Simulation summary

With RPBE on r2SCAN+rVV10 geometries, we obtain for a shorted capacitor of polar (Pca21) HfO2 (001) between Ti-ended TiN(111) electrodes (8 cation planes thick, rock-salt TiN strained to fit the film, abrupt single-domain model, polarization counted from cubic fluorite, with 1/2 O removed and 1/2 N added for each outermost cation at its top interface, polarized away from the top interface) (remark: not checked against measurements; includes any change in the interface's reconstruction) an energy change from the stoichiometric interface (relative to O2 and N2 at 0 K, uncorrected) of 1.84 eV per O replaced.